First-principles data

Calculations on a surface Rh atom (bonded to 9 Rh, and to Cl of the adsorbate; level with the adsorbate-free surface's top heavy atom; one of 3 alike) beside intact adsorbed SiCl4 on Rh(111) (clean surface) (1.01 nm⁻² coverage) with RPBE ΔSCF on r²SCAN+rVV10 geometries (remark: its lab check passed, but had no case like this; at best metastable, as a reacted form is lower) yield a BE(Rh 3d5/2) relative to the Fermi edge with single-line experimental calibration of 306.77 eV and a Rh 3d5/2 core-level shift with respect to the substrate line of -0.45 eV.